Computed values

When the H-decorated V_P near the In-terminated interface of Al2O3 on InP(001) (interface 1 (cation-terminated upper (001) face of InP under Al2O3), 2.0 Å into InP) is calculated with DFT (r2SCAN) (remark: one site in one model; the passivant doesn't stay bonded at the defect; its depth differs with its charge; this method missed its lab check), the O-H bond length (charge state +2) is 0.986 Å, the harmonic O-H stretch wavenumber (charge state +2) is 3298 cm-1, the anharmonic O-H stretch wavenumber (charge state +2) is 2967 cm-1, the harmonic O-D stretch wavenumber (charge state +2) is 2401 cm-1 and the anharmonic O-D stretch wavenumber (charge state +2) is 2228 cm-1.